At the DFT-HSE06 level, La2O2Te (101) [I4/mmm] (7.9 Å thick film) shows a calculated band gap of 2.09 eV.